{"compound": "C* on Mo(111)", "system": "1.9 C atoms/nm², most stable site", "method": "rev-vdW-DF2", "perpendicular height of carbon measured from the outermost atoms of the clean surface [Å]": 0.38, "nearest-neighbor C–Mo distance [Å]": 2.06, "Bader net atomic charge Q(C) [e]": -1.14}
{"compound": "C occupying a subsurface interstitial site under ferromagnetic Co(0001)", "system": "2.1 C atoms/nm², most stable site 2.15 to 4.3 Å deep", "method": "rev-vdW-DF2", "perpendicular height of carbon measured from the outermost atoms of the clean surface [Å]": -2.91, "nearest-neighbor C–Co distance [Å]": 1.84, "Bader net atomic charge Q(C) [e]": -0.83, "change in the total magnetic moment of the slab [Bohr magnetons]": -2.0}